At the PBEsol on r2SCAN geometries level, slip along [100] on the (001) plane of CoSi2 (cobalt disilicide) in Fm-3m, #225 (slip between atomic layers 1.37 Å apart, 3% tension along the plane normal, energies as enthalpies at fixed normal stress) (remark: not checked against measurements) shows an unstable stacking fault energy γ_usf with relaxation only normal to the slip plane of 1742 mJ/m².
At the r²SCAN level, glide on (111) with slip vector 1/6[11-2] in BAs (boron monoarsenide) in F-43m, #216 (glide-set plane, n-type with a carrier density of 2×10²⁰ cm^-3) (remark: not checked against measurements) shows an unstable stacking fault energy γ_usf with relaxation only normal to the slip plane of 2476 mJ/m², a normalised shear displacement at the peak of the γ-line, out-of-plane relaxation only of 0.5, an ideal shear strength (atoms relaxed only normal to the slip plane) of 43.22 GPa and a generalized stacking fault energy (GSFE) at the end of the slip path, relaxed only normal to the fault plane of 62.8 mJ/m².
At the HSE06 on r2SCAN geometries level, slip by 1/2[1-10] on (111) in C in Fd-3m (in the glide set) (remark: not checked against measurements) shows an unstable stacking fault energy γ_usf with relaxation only normal to the slip plane of 15265 mJ/m².
At the r²SCAN level, slip along [0001] on the (10-10) plane of CdS (cadmium monosulfide) in P6_3mc, #186 (interplanar spacing 2.40 Å at the slip plane) (remark: not checked against measurements; a relaxation didn't converge; the crystal came apart on this path, so it's no barrier to slip) shows an unstable stacking fault energy γ_usf with relaxation only normal to the slip plane of 1200 mJ/m², a normalised shear displacement at the peak of the γ-line, out-of-plane relaxation only of 0.5 and an ideal shear strength (atoms relaxed only normal to the slip plane) of 8.29 GPa.
According to PBEsol on r2SCAN geometries, glide on (111) with slip vector 1/2[1-10] in InAs (indium monoarsenide) in F-43m, #216 (shuffle plane, n-type with a carrier density of 2×10²⁰ cm⁻³) (remark: not checked against measurements) has an unstable SFE with both in-plane and out-of-plane relaxation of 629 mJ/m².
At the PBEsol on r2SCAN geometries level, slip by 1/2[1-11] on (110) in NiAl in Pm-3m (under 3% compressive strain along the plane's normal, counting the work against that constant stress) (remark: not checked against measurements) shows an unstable SFE with both in-plane and out-of-plane relaxation of 915 mJ/m².
At the LDA on r2SCAN geometries level, glide on (110) with slip vector 1/2[1-10] in ZnTe (zinc telluride) in F-43m, #216 (remark: not checked against measurements) shows an unstable SFE with both in-plane and out-of-plane relaxation of 780 mJ/m².
At the PBEsol on r2SCAN geometries level, slip along [010] on the (001) plane of PtGe (platinum monogermanide) in Pnma, #62 (spacing of the two atomic layers either side of the cut: 1.07 Å, lattice constants in the order b < a < c) (remark: not checked against measurements) shows an unstable stacking fault energy γ_usf with relaxation only normal to the slip plane of 1369 mJ/m².
According to LDA on r2SCAN geometries, glide on (10-10) with slip vector 1/3[-12-10] in AlN (aluminium nitride) in P6_3mc, #186 (cut through the narrow interlayer gap, 0.90 Å wide) (remark: not checked against measurements) has an unstable SFE with both in-plane and out-of-plane relaxation of 3872 mJ/m².
At the LDA on r2SCAN geometries level, slip by 1/2[1-10] on (111) in Si in Fd-3m (in the shuffle set) (remark: not checked against measurements) shows an unstable stacking fault energy γ_usf with relaxation only normal to the slip plane of 1512 mJ/m².
According to PBEsol on r2SCAN geometries, slip along [100] on the (010) plane of NbP (niobium monophosphide) in I4_1md, #109 (interplanar spacing 1.67 Å at the slip plane) (remark: not checked against measurements) has an unstable SFE with both in-plane and out-of-plane relaxation of 2299 mJ/m².
According to r²SCAN, slip along [010] on the (001) plane of Cu3Ge (tricopper germanide) in Pmmn, #59 (interplanar spacing at the slip plane 1.48 Å, lattice parameters b < c < a) (remark: not checked against measurements; the true top may lie between two points) has an unstable SFE with both in-plane and out-of-plane relaxation of 796 mJ/m² and a normalized displacement at the GSFE curve maximum, with sideways relaxation also allowed of 0.5.
According to PBEsol on r2SCAN geometries, slip by [10-1] on (101) in Sn in I41/amd (remark: not checked against measurements) has an unstable stacking fault energy γ_usf with relaxation only normal to the slip plane of 360 mJ/m².
According to r²SCAN, slip by 1/2[1-10] on (001) in TiGe2 in Fddd (between atomic planes 2.19 Å apart, axes b < a < c) (remark: not checked against measurements) has an unstable SFE with both in-plane and out-of-plane relaxation of 1140 mJ/m² and a normalized displacement at the GSFE curve maximum, with sideways relaxation also allowed of 0.75.
According to HSE06 on r2SCAN geometries, glide on (001) with slip vector 1/2[110] in BeSe (beryllium selenide) in F-43m, #216 (interplanar spacing 1.29 Å at the slip plane) (remark: not checked against measurements) has an unstable SFE with both in-plane and out-of-plane relaxation of 2760 mJ/m².
At the HSE06 on r2SCAN geometries level, glide on (10-10) with slip vector 1/3[-12-10] in GaN (gallium mononitride) in P6_3mc, #186 (cut through the narrow interlayer gap, 0.92 Å wide) (remark: not checked against measurements) shows an unstable stacking fault energy γ_usf with relaxation only normal to the slip plane of 3156 mJ/m².
According to PBEsol on r2SCAN geometries, slip by [010] on (101) in NiGe in Pnma (between atomic planes 1.47 Å apart, axes b < a < c) (remark: not checked against measurements) has an unstable stacking fault energy γ_usf with relaxation only normal to the slip plane of 1308 mJ/m².
At the LDA on r2SCAN geometries level, slip by 1/2[110] on (001) in Pt in Fm-3m (remark: not checked against measurements) shows an unstable stacking fault energy γ_usf with relaxation only normal to the slip plane of 639 mJ/m².
At the RPBE on r2SCAN geometries level, slip by 1/3[2-1-10] on (01-11) in TiB2 in P6/mmm (between atomic planes 1.35 Å apart) (remark: not checked against measurements) shows an unstable stacking fault energy γ_usf with relaxation only normal to the slip plane of 4437 mJ/m².
According to PBEsol on r2SCAN geometries, glide on (10-10) with slip vector 1/3[-12-10] in InN (indium mononitride) in P6_3mc, #186 (cut at d = 2.04 Å, in-plane biaxial strain ε_∥ = −2% (tension positive)) (remark: not checked against measurements) has an unstable stacking fault energy γ_usf with relaxation only normal to the slip plane of 1214 mJ/m².
According to PBEsol on r2SCAN geometries, slip by 1/3[20-2-1] on (01-12) in Ga2O3 in R-3c (between atomic planes 1.43 Å apart) (remark: not checked against measurements) has an unstable stacking fault energy γ_usf with relaxation only normal to the slip plane of 3265 mJ/m².
At the r²SCAN level, glide on (110) with slip vector 1/2[1-10] in Au (gold) in Fm-3m, #225 (remark: not checked against measurements) shows an unstable stacking fault energy γ_usf with relaxation only normal to the slip plane of 288 mJ/m², a normalised shear displacement at the peak of the γ-line, out-of-plane relaxation only of 0.5 and an ideal shear strength (atoms relaxed only normal to the slip plane) of 3.33 GPa.
At the RPBE on r2SCAN geometries level, slip along [010] on the (001) plane of PdSi (palladium monosilicide) in Pnma, #62 (spacing of the two atomic layers either side of the cut: 0.88 Å, lattice constants in the order b < a < c) (remark: not checked against measurements) shows an unstable stacking fault energy γ_usf with relaxation only normal to the slip plane of 1205 mJ/m².
According to HSE06 on r2SCAN geometries, glide on (111) with slip vector 1/6[11-2] in ZnS (zinc monosulfide) in F-43m, #216 (glide set, 3% tensile strain normal to the slip plane, including the work done against the constant normal stress) (remark: not checked against measurements) has an unstable stacking fault energy γ_usf with relaxation only normal to the slip plane of 670 mJ/m² and a generalized stacking fault energy (GSFE) at the end of the slip path, relaxed only normal to the fault plane of 1.1 mJ/m².